Crystal & Case & Method & Remark & Result \\
\hline
W(110) (clean surface) & tetrakis(ethylmethylamido)hafnium adsorbed on a full inhibitor layer of butylphosphonic acid (bound by BuPO3H2 → PC4H10O3* + ½ H2; 5.4 per nm²), less one molecule per cell,, 1.48 nm² cell & r2SCAN+rVV10 & the reference layer relaxed to a lower form & d(N_mol···H_inh), shortest 2.45 angstrom; precursor Hf height above the top non-hydrogen atom of the undisturbed layer 3.3 angstrom; net QTAIM (Bader) charge of the adsorbed species 0.02 e \\
amorphous SiO2 with 4.1 OH per nm² & (cyclopentadienyl)tris(dimethylamido)hafnium adsorbed on a full inhibitor layer of methanesulfonic acid (bound by MeSO3H + OH* → CH3SO3* + H2O; 3.4 per nm²), 1.45 nm² cell & r2SCAN+rVV10 & one patch of a glass that a learned potential made; the slab has a lower form & d(N_mol···H_inh), shortest 2.43 angstrom; precursor Hf height above the top non-hydrogen atom of the undisturbed layer 2.2 angstrom; net QTAIM (Bader) charge of the adsorbed species 0.04 e \\
Cu(111) (clean surface) & tetrakis(dimethylamido)hafnium adsorbed on a full inhibitor layer of methanethiol (bound by MeSH → CH3S* + ½ H2; 6.1 per nm²), 1.48 nm² cell & r2SCAN+rVV10 & - & d(N_mol···H_inh), shortest 2.57 angstrom; precursor Hf height above the top non-hydrogen atom of the undisturbed layer 3.6 angstrom; net QTAIM (Bader) charge of the adsorbed species 0.01 e \\
bare Mo(110) & bis(tert-butylimido)bis(dimethylamido)molybdenum adsorbed on a full inhibitor layer of acetic acid (bound by AcOH → C2H3O* + O* + ½ H2; 3.9 per nm²), 1.54 nm² cell & r2SCAN+rVV10 & - & d(N_mol···H_inh), shortest 2.47 angstrom; precursor Mo height above the top non-hydrogen atom of the undisturbed layer 3.0 angstrom; net QTAIM (Bader) charge of the adsorbed species 0.03 e \\
clean TiN(100) & tetrakis(dimethylamido)hafnium adsorbed on a full inhibitor layer of acetic acid (bound by AcOH → C2H3O2* + ½ H2; 5.6 per nm²), 1.78 nm² cell & r2SCAN+rVV10 & its electronic state is in doubt & d(N_mol···H_inh), shortest 2.61 angstrom; precursor Hf height above the top non-hydrogen atom of the undisturbed layer 3.4 angstrom; net QTAIM (Bader) charge of the adsorbed species 0.02 e \\
a-Si3N4 with an areal density of 4.3 per nm² for NH2 and 4.3 per nm² for NH & bis(tert-butylimido)bis(dimethylamido)molybdenum adsorbed on a full inhibitor layer of acetic acid (bound by AcOH + NH2* → C2H3O2* + NH3; 4.3 per nm²), less one molecule per cell,, 1.16 nm² cell & r2SCAN+rVV10 & one patch of a glass that a learned potential made; the slab has a lower form & d(N_mol···H_inh), shortest 2.45 angstrom; precursor Mo height above the top non-hydrogen atom of the undisturbed layer 2.1 angstrom; net QTAIM (Bader) charge of the adsorbed species 0.04 e \\
a-HfO2 with an OH site density of 6.7 sites/nm² & tetrakis(dimethylamido)hafnium adsorbed on a full inhibitor layer of hexanethiol (bound by HexSH + OH* → C6H13S* + H2O; 4.2 per nm²), less one molecule per cell,, 1.19 nm² cell & r2SCAN+rVV10 & one patch of a glass that a learned potential made; the reference layer relaxed to a lower form & d(N_mol···H_inh), shortest 2.56 angstrom; precursor Hf height above the top non-hydrogen atom of the undisturbed layer 1.2 angstrom; net QTAIM (Bader) charge of the adsorbed species 0.01 e \\